Q: What does HSE06-D3(BJ)//r²SCAN+rVV10 with a ωB97M-V cluster correction give for the etch step I2(g) → I (on its neighbour I) + I (on the site's own Ge), with the surface's Ge-I parted (the first reaction of I2 near the Ge-Ge back bond of (*Ge)GeI3; once the site has reacted with 2 HI) on Ge(111) with one H bonded to every outermost Ge atom (surface unit cell of 1.25 nm²) (remark: not checked against measurements)?
A: The initial-state adsorption energy E_ads (negative values indicate binding) is -0.62 eV.